Calculations on an isolated slab with 10 metal-atom layers built from bulk ferroelectric Pca21 Hf0.5Zr0.5O2 in the (111) orientation (polar axis c, Hf and Zr in alternate planes, with 1 × (F⁻ added on the positive face and O replaced by F on the negative face) per 45 Å² cell) with r2SCAN+rVV10 (remark: not checked against measurements) yield a mean bond length of 1-fold cation-coordinated F on the polarization-positive face of 1.98 Å, a mean Bader charge of F bound to 1 cation(s) at the polarization's positive face of -0.75 e, a mean bond distance from O to its 2 nearest-neighbor cations at the surface the polarization points toward of 2.00 Å, a mean Bader charge of 2-coordinate oxygen at the positively polarised face of -1.24 e, a mean bond distance from O to its 3 nearest-neighbor cations at the surface the polarization points toward of 2.17 Å and a mean Bader charge of 3-coordinate oxygen at the positively polarised face of -1.33 e.